Si, C-Na pair (C_Si–Naᵢ), total magnetization (μB): 1 for q = 0, 0 for q = -1 / DD-r2SCAN (remark: one charge is never the lowest (negative U); the pair isn't bound at some charges; such values missed their lab check) / vertical emission energy for recombination of a conduction band electron with the defect in charge state 0: 0.19 eV / E_abs for electron photoemission to the conduction band from q = -1 (vertical): 0.56 eV / vertical photoluminescence energy for hole capture at charge -1: 0.59 eV / vertical photoionisation energy for hole release from charge state 0: 0.96 eV
ordered Hf₀.₅Zr₀.₅O₂ (space group Pc, No. 7), Sc-vacancy pair (Sc_Hf–V_O), at an O site coordinated by 2 Hf and 1 Zr (mean distance 2.11 Å), magnetic moment 0 μB in charge state +1 and 1 μB in charge state 0 / hybrid DFT (HSE06) (remark: the host also self-traps holes; such energies were too low in their lab check) / vertical photoluminescence energy for hole capture at charge 0: 2.95 eV / vertical photoionisation energy for hole release from charge state +1: 5.16 eV
hexagonal BN, antisite N on the B sublattice, total magnetization (μB): 1 for q = +1, 0 for q = 0 / DFT (r2SCAN) (remark: such energies were too low in their lab check) / vertical emission energy for recombination of a conduction band electron with the defect in charge state +1: 2.39 eV / E_abs for electron photoemission to the conduction band from q = 0 (vertical): 4.29 eV / vertical photoluminescence energy for hole capture at charge 0: 0.49 eV / vertical photoionisation energy for hole release from charge state +1: 2.40 eV
monoclinic HfO2 (space group P21/c), C on O's site next to La on Hf's site, on the O site with 4 Hf neighbours at a mean 2.20 Å, net spin 0 μB at charge -1 and 1 μB at charge -2, in a metastable form at charge -2 / hybrid DFT (HSE06) (remark: a lower electronic state was found; the host also self-traps holes; such energies were too low in their lab check) / vertical photoluminescence energy for hole capture at charge -2: 1.89 eV